With DFT-r2SCAN, we obtain for interstitial O in amorphous In-Ga-Zn-O with an In:Ga:Zn atomic ratio of 3:1:1 (charge -2, as an oxide ion, with O bonded to In at 2.07 Å, In at 2.12 Å, In at 2.16 Å) (remark: a learned potential made the glass) an ω_max of the defect (harmonic, host fixed) of 575 cm^-1 and a q_Bader of that O of -1.27 e.

Calculations on a single Cl-for-O substitution in amorphous-phase InGaZnO4 (charge +1, as a chloride ion, with Cl bonded to Zn at 2.36 Å, Ga at 2.50 Å, In at 2.65 Å, In at 2.79 Å) with DFT-r2SCAN (remark: a learned potential made the glass) yield an ω_max of the defect (harmonic, host fixed) of 296 cm^-1 and a q_Bader of that Cl of -0.68 e.

Calculations on interstitial O in amorphous In-Ga-Zn-O with an In:Ga:Zn atomic ratio of 4:2:3 (charge -2, as an oxide ion, with O bonded to Ga at 1.92 Å, Zn at 1.96 Å, Ga at 2.06 Å, In at 2.23 Å) with DFT-r2SCAN (remark: a learned potential made the glass) yield an ω_max of the defect (harmonic, host fixed) of 560 cm^-1 and a q_Bader of that O of -1.32 e.

With DFT-r2SCAN, we obtain for Cl_i in a-Ga-Zn-O (Ga:Zn = 2:1) (charge -1, as a chloride ion, with Cl bonded to Zn at 2.22 Å) (remark: a learned potential made the glass) an ω_max of the defect (harmonic, host fixed) of 290 cm^-1 and a q_Bader of that Cl of -0.68 e.

Calculations on the O-site F dopant in amorphous InGaZnO (In/Ga/Zn = 2/1/1) (charge +1, as a fluoride ion, with F bonded to Zn at 2.11 Å, In at 2.26 Å, In at 2.27 Å, In at 2.38 Å) with DFT-r2SCAN (remark: a learned potential made the glass) yield an ω_max of the defect (harmonic, host fixed) of 325 cm^-1 and a q_Bader of that F of -0.80 e.

With DFT-r2SCAN, we obtain for the O-site F dopant in amorphous InGaZnO (In/Ga/Zn = 10/1/1) (charge -1, as a fluoride ion, with two electrons trapped near it, with F bonded to In at 2.15 Å, In at 2.25 Å) (remark: a learned potential made the glass; in a larger cell the conduction band may take its electrons) an ω_max of the defect (harmonic, host fixed) of 373 cm^-1 and a q_Bader of that F of -0.80 e.

Calculations on Cl on O's site in amorphous In-Ga oxide (In:Ga = 1:1) (charge -1, as a chloride ion, with two electrons trapped near it, with Cl bonded to In at 2.63 Å, In at 2.66 Å) with DFT-r2SCAN (remark: a learned potential made the glass; the ion has left its site, so it's more like an interstitial near a neutral vacancy) yield an ω_max of the defect (harmonic, host fixed) of 232 cm^-1 and a q_Bader of that Cl of -0.71 e.

Calculations on F on O's site in amorphous In-Ga-Zn oxide (In:Ga:Zn = 3:2:1) (charge +1, as a fluoride ion, with F bonded to In at 2.18 Å, In at 2.20 Å, Ga at 2.24 Å) with DFT-r2SCAN (remark: a learned potential made the glass) yield an ω_max of the defect (harmonic, host fixed) of 362 cm^-1 and a q_Bader of that F of -0.80 e.